## BaFe2P2 (space group I4/mmm)
r2SCAN results
largest spin moment within a sphere: 2.55 μB

## FrAgF4 (space group Immm)
r2SCAN results
calculated least direct gap: 2.30 eV
calculated band gap with spin-orbit coupling: 2.09 eV
calculated least direct gap with spin-orbit coupling: 2.18 eV

## BiOSe2Y (space group P4/nmm)
r²SCAN+rVV10 shifted to the HSE06 gap results
refractive index at long wavelengths: 3.80
electronic permittivity: 14.4
refractive index at 589 nm: 4.23
birefringence at long wavelengths: 1.231
birefringence at 589 nm: 1.389
onset of direct absorption at 1 per μm: 1.04 eV

## GaNi5Si (space group P4/mmm)
r2SCAN results
interband ε2 (3 eV): 8.9
interband ε2 (5 eV): 6.4